When ordered Si₀.₅Ge₀.₅S in Cm, No. 8 is calculated with rVV10, the alloy formation enthalpy from the Cmc21 parent compounds SiS and GeS is 19.17 meV atom⁻¹.